DFT results

formula  space group  system  method  remark  result  experiment
(11-20) wurtzite GaP surface  P63mc, hexagonal  9.7 Å film  GGA-PBE  -  CBM depth below vacuum 3.9 eV  GaP (cubic, F-43m): electron affinity 4 eV
(11-20) In2CS surface  R3m, rhombohedral  11.5 Å film  WC  -  IP 4.7 eV  -
(001) TiIrSi2 surface  P21/m, monoclinic  6.0 Å film  r2SCAN meta-GGA  -  average nearest-neighbor distance 2.392 angstrom; film thickness (nucleus to nucleus) 5.282 angstrom; smallest interatomic separation 2.348 angstrom  -
3R-CaSi2  -  neutral Si monovacancy, under -1.2% of biaxial strain in the (0001) plane, 48-atom cell  r2SCAN meta-GGA  -  average DOS within approximately ±0.4 eV of the Fermi level 0.233 states/eV per atom  -
(110) CaB6 surface  Pm-3m, cubic  8.8 Å film  GGA-PBE  -  work function φ 5.1 eV  CaB6 (Pm-3m): work function 2.86 eV (thermionic emission)
Ge2SiH  -  sheet, with F for the outermost H  HSE06 hybrid DFT  -  calculated Eg^dir 1.399 eV  -
HfSSe  Cm, monoclinic  -  DFT-LDA  doubtful: it includes the strain energy of another functional's geometry  ΔEf -1.6 eV/atom  -
Mg3MnO4  C2/m, monoclinic  neutral Mg on the Mn site, 32-atom cell  GGA-PBEsol  -  total spin magnetic moment of the cell 5 μ_B; maximum local spin moment 4.029 μ_B  -
Sn2SSe  Amm2, orthorhombic  two-dimensional structure, 2 layers  GLLB-SC  -  calculated electronic band gap 1.5 eV  -
ZrPI  -  Te-for-I substitution in a sheet, 6.25% Te  GGA-PBEsol  doubtful  work function φ 6.3 eV  -
ZrO2  Pnma, orthorhombic  neutral O monovacancy (2-fold site), 24-atom cell, O-rich  SevenNet-0 (machine-learned potential)  -  formation energy 5.8 eV  -
MgZnGe2O6  C2/c, monoclinic  -  GGA-PBEsol  -  ΔEf -1.9 eV/atom  -
ZnGeN2  R3m, rhombohedral  -  MACE-MPA-0+D3(BJ) (machine-learned potential)  -  ΔEf -0.2 eV/atom  -
TaMoS4  Pmmn  sheet, 1 layer  GGA-PBE  doubtful: it includes the strain energy of another functional's geometry  ΔEf -1.0 eV/atom  -
(010) TiMo surface  Cmmm, orthorhombic  16.4 Å film  r2SCAN meta-GGA  -  E_surf 2.3 J/m²  -
(10-10) Li3Al2GaO6 surface  P31m, trigonal  9.3 Å film  HSE06@PBE  -  calculated electronic band gap 3.7 eV  -
Be2SiGeAs4  I-4, tetragonal  -  GGA-PBE  -  reciprocal of the direction-averaged inverse hole effective mass 0.190 m_e; Hill shear modulus 54.41 GPa; polycrystalline Young's modulus (Hill) 130.7 GPa; highest zone-center phonon frequency of the computed cell 538.9 cm^-1; BeGeAs2–BeSiAs2 mixing energy (I-42d endmembers as reference) 0.634 meV per atom; Poisson's ratio from the Hill-averaged bulk and shear moduli 0.201  -
hcp Ru  P63/mmc  (11-20) surface, 6.8 Å film  GGA-PBE  -  E_surf 3.3 J/m²  -
LiOsO3  R-3c  -  GGA-PBE  doubtful: it includes the strain energy of another functional's geometry  ΔEf -1.3 eV/atom  -
(110) α-MoB surface  -  5.5 Å film  r2SCAN meta-GGA  -  average DOS within approximately ±0.4 eV of the Fermi level 0.491 states/eV per atom  -
(100) TiVO4 surface  Cmmm, orthorhombic  12.9 Å film  GGA-PBEsol  -  work function φ 5.7 eV  -
MgO  P42/mnm  (100) surface, 13.9 Å film  AM05  -  IP 5.2 eV  MgO (rock-salt, Fm-3m): ionisation energy 6.7 eV ((100) face)
SnSiC2  P3m1, trigonal  neutral Sn on the Si site (site 1 of 2), 32-atom cell, from the pure elements  GGA-PBEsol  -  formation energy 1.6 eV  -
ScGe2SbS5  P3m1, trigonal  two-dimensional structure, 2 layers  rVV10  doubtful  CBM depth below vacuum 6.7 eV  -